SevenNet-0 (machine-learned potential) gives rutile SnO2 [P42/mnm] (+1.5% uniaxial strain along [001]) a lowest zone-center optical phonon frequency (negative if imaginary) of 113.4 cm^-1.
GGA-PBE gives a 2D sheet of ordered AlTe0.25Se0.25S0.5 a lowest zone-center optical phonon frequency (negative if imaginary) of 59.99 cm^-1.
r²SCAN gives Ga2InO6Y [P-3m1] a lowest zone-center optical phonon frequency (negative if imaginary) of 94.28 cm^-1.
PET-MAD-S 1.6 (machine-learned potential) predicts that MgGeSn2N4 [I-4] has a lowest zone-center optical phonon frequency (negative if imaginary) of 66.97 cm^-1.